First-principles data

Task: estimate the HSE03 result for CaPtP [P63/mmc, hexagonal].
Answer: calculated band gap 0.00 eV

Q: What does LDA give for InAl3N2P2 [P3m1, trigonal]?
A: The calculated band gap is 0.00 eV.

Q: What does HISS give for Ta5V [P4/mmm]?
A: The calculated band gap is 0.00 eV.

Q: What does TPSSh give for TiGeO4 [Cmmm] (at 15 GPa)?
A: The calculated band gap is 2.40 eV.

Q: What does LDA give for Ti4InN2S [P-6m2]?
A: The calculated band gap is 0.00 eV.

Task: estimate the HSE result for In2NBi [P4/nmm, tetragonal].
Answer: calculated band gap 0.00 eV

Q: What does HSE give for Sc4Ga3N7 [R-3m, rhombohedral] (fixed Sc4In3N7 cell)?
A: The calculated band gap is 1.39 eV.

Q: What does HSE give for Mg8SeSTe6 [Pm, monoclinic] (uniaxial strain ∥ [010]: -1%)?
A: The calculated band gap is 3.25 eV.

Q: What does WC give for Ti6HfAl [P-6m2, hexagonal] (+1% biaxial strain in (0001), no Poisson relaxation)?
A: The calculated band gap is 0.00 eV.

Q: What does DD-RSH-CAM+SOC give for KRbCdZn2Se4 [Cm, monoclinic] (fixed KRbMgZn2Se4 cell)?
A: The calculated band gap is 2.92 eV.

Task: estimate the HSE result for ordered Ba0.5Sr1.5Zn [P4mm, tetragonal] (+2% uniaxial deformation along [001], cell otherwise fixed).
Answer: calculated band gap 0.00 eV

Task: estimate the HSE result for ScBi5Ga2O2 [I4/mmm, tetragonal].
Answer: calculated band gap 0.00 eV

Task: estimate the LDA (VWN) result for VCr3 [Fm-3m, cubic].
Answer: calculated band gap 0.00 eV

Task: estimate the HSE result for Na2AlI3 [Immm, orthorhombic].
Answer: calculated band gap 2.45 eV

Q: What does HSE give for Sr2PbSiCl2 [C2/c, monoclinic]?
A: The calculated band gap is 0.00 eV.

Task: estimate the HSE result for SrPdAuAg [I-4m2, tetragonal] (fixed CaPdAuAg cell).
Answer: calculated band gap 0.00 eV

Q: What does HSE give for GaAl2N2As [Cm, monoclinic] (remark: doubtful)?
A: The calculated band gap is 0.22 eV.

Q: What does B3LYP give for SrMg2As2 [P-3m1, trigonal]?
A: The calculated band gap is 2.53 eV.

Task: estimate the HSE result for Mg2SbAs3 [C2].
Answer: calculated band gap 1.48 eV

Task: estimate the HISS+SOC result for Pt2B [P63/mmc, hexagonal] (ε_biax = +2.25% in the (0001) plane).
Answer: calculated band gap 0.00 eV

Q: What does HSE give for Pb3Hg5S6Se2 [P3m1, trigonal]?
A: The calculated band gap is 0.50 eV.

Task: estimate the M06 result for Ga2Al3PSb4 [R3m, rhombohedral].
Answer: calculated band gap 1.16 eV

Task: estimate the HSE result for CsClF6 [R-3m] (-1% uniaxial strain along [11-20]).
Answer: calculated band gap 4.63 eV

Q: What does HSE give for MgAs2S6 [C2/m, monoclinic] (remark: doubtful: the k-points may have missed a band edge, or a crossing of bands)?
A: The calculated band gap is 0.16 eV.

Task: estimate the DD-PBE0 result for BeS [P-3m1, trigonal] (ε_biax = -3% in the (0001) plane).
Answer: calculated band gap 5.05 eV
Measurements on unstrained BeS (F-43m) find a band gap of 5.5 eV.

Task: estimate the HSE result for ordered Ge0.125Si0.875 [Pmm2, orthorhombic].
Answer: calculated band gap 1.11 eV

Task: estimate the HSE result for InBNP [P3m1, trigonal].
Answer: calculated band gap 0.72 eV

Q: What does LDA give for Ti3Zn2In [Cmmm, orthorhombic]?
A: The calculated band gap is 0.00 eV.

Task: estimate the GGA-PBEsol result for Al4NAs2Sb [I-42m, tetragonal] (pressurized to 0.5 GPa).
Answer: calculated band gap 0.64 eV

Q: What does DSH give for ZrSiC2 [P3m1] (at 5 GPa)?
A: The calculated band gap is 1.35 eV.

Task: estimate the GGA-PBEsol result for Rb2AlF6 [P-3m1, trigonal].
Answer: calculated band gap 0.00 eV

Q: What does sX-LDA give for Cd4S2TeSe [I-4m2]?
A: The calculated band gap is 0.00 eV.